DFT results

Formula, System, Theory, Remark, Free-surface segregation energy from an interstitial site in bulk Ta (negative if bound) (solute at its most stable site on either fracture surface) [eV]
O at the Ta Σ3 (112) symmetric tilt GB with [1-10] tilt axis (bcc), solute coverage of one atom per 0.80 nm², r²SCAN, not checked against measurements; the host has moments that may be an artifact, -1.25